Ba3N2 (R-3c) by r²SCAN+rVV10 => net moment 0.0 μB per atom
S15Ta13Zn14 (P-4m2) by r2SCAN => net moment 0.0 μB per atom
B2Ba2HgO6 (Pbca) by r²SCAN0 => net moment 0.0 μB per atom
spinel CdS4Sc2 by r²SCAN+rVV10 => net moment 0.0 μB per atom
Hf3Ti (P-6m2) by r2SCAN (remark: the magnetic order is undecided) => net moment 0.1 μB per atom
NaO6SbTe (P312) by r²SCAN+rVV10 => net moment 0.0 μB per atom
BeP2 (I41/amd) by r2SCAN => net moment 0.0 μB per atom
Zr3Nb2Ge3 (P63/mcm) by r2SCAN => net moment 0.0 μB per atom
Bi3Mg2Sb3O14 (P1) by r2SCAN => net moment 0.0 μB per atom
BIr (P-6m2) by PBEsol => net moment 0.0 μB per atom
GaMgNaSe4Sr (I-4) by r2SCAN => net moment 0.0 μB per atom
MoP2S2 (P3m1) by rev-vdW-DF2 => net moment 0.0 μB per atom
AgCa2N (Cmcm) by r2SCAN => net moment 0.0 μB per atom
MoSc2Tc3 (P63/mmc) by LDA => net moment 0.0 μB per atom
Be11CrO12 (P42/mmc) by r²SCAN+U => net moment 0.0 μB per atom
F4LuRb (Pmma) by r2SCAN => net moment 0.0 μB per atom